Computed values

formula	symmetry	theory	result
tetragonal PdRh<sub>3</sub>Ti<sub>8</sub>	No. 123	DFT (r2SCAN)	number of 3d electrons per titanium atom in filled states 2.9; centroid of the occupied Ti 3d PDOS (E<sub>F</sub> = 0) -1.65 eV; number of 4d electrons per rhodium atom in filled states 8.3; centroid of the occupied Rh 4d PDOS (E<sub>F</sub> = 0) -3.46 eV; number of 4d electrons per palladium atom in filled states 9.2; centroid of the occupied Pd 4d PDOS (E<sub>F</sub> = 0) -4.11 eV
rhombohedral Os<sub>3</sub>NiSc<sub>2</sub>	No. 166	DFT (r2SCAN)	number of 3d electrons per scandium atom in filled states 1.9; centroid of the occupied Sc 3d PDOS (E<sub>F</sub> = 0) -2.41 eV; number of 3d electrons per nickel atom in filled states 8.8; centroid of the occupied Ni 3d PDOS (E<sub>F</sub> = 0) -2.15 eV; number of 5d electrons per osmium atom in filled states 7.0; centroid of the occupied Os 5d PDOS (E<sub>F</sub> = 0) -3.38 eV
In3O3N	Ima2	DFT (r2SCAN)	number of 5s electrons per indium atom in filled states 0.6; centroid of the occupied In 5s PDOS (E<sub>F</sub> = 0) -5.67 eV; number of 5p electrons per indium atom in filled states 0.8; centroid of the occupied In 5p PDOS (E<sub>F</sub> = 0) -3.96 eV; number of 2p electrons per oxygen atom in filled states 4.9; centroid of the occupied O 2p PDOS (E<sub>F</sub> = 0) -3.61 eV
orthorhombic Bi<sub>2</sub>K<sub>8</sub>Po	No. 71	r2SCAN+rVV10	number of 6p electrons per polonium atom in filled states 5.3; band center ε_6p − E<sub>VBM</sub> of occupied Po states -1.96 eV